DFT results

compound & symmetry & system & functional & surface energy [J/m²] \\
\hline
TlBaPrSc$_2$Se$_2$S$_4$ & #9 & (11$\bar{1}$) face & r²SCAN & 0.5 \\
CsAu4 & Fmmm & (001) surface, another cut & r2SCAN+rVV10 & 0.4 \\
Y$_3$NiRh$_2$ & #62 & (120) face, no spin & r²SCAN & 1.3 \\
ScZrN$_2$ & #166 & (10$\bar{1}$4) face & r²SCAN & 1.5 \\